DFT results

compound  case  functional  remark  result
α-cristobalite SiO2(101) surface with 4.9 NH2/nm²  band of the umbrella of CH3 bonded to Si (3 modes per cell) at the reacting site after the step N-H* + SiMe3(NMe2) → N-SiMe3* + HNMe2, 1.6 nm² cell  rev-vdW-DF2  not checked against measurements; one of several forms of this termination; the product may have lower forms  infrared intensity I_⊥ (per cell, field perpendicular to the surface plane) 22 km/mol
H-passivated Si(100)-2×1 surface made up of H–Si–Si–H dimers  band of the antisymmetric C-H stretch of CH3 bonded to C (6 modes per cell) at the reacting site after the step Si-H* + Hf(NEtMe)4 → Si-Hf(NEtMe)3* + HNEtMe, 1.2 nm² cell  PBEsol  not checked against measurements; the product may have lower forms; rough, from few k-points  integrated IR absorption intensity per cell, summed over both in-plane polarisations 120 km/mol
β-Si3N4(0001) with 6.0 NH2 and 6.0 NH per nm²  band of the rock of CH3 bonded to C (mixed with the C-C stretch of CH2 bonded to C and Si; C-C stretch of CH3 bonded to C; the lower in wavenumber of 2 such; one mode per cell) at the reacting site after the step N-H* + Si(nPr)Cl3 → N-Si(nPr)Cl2* + HCl, 1.5 nm² cell  rev-vdW-DF2  not checked against measurements; the product may have lower forms  infrared intensity I_⊥ (per cell, field perpendicular to the surface plane) 0.0 km/mol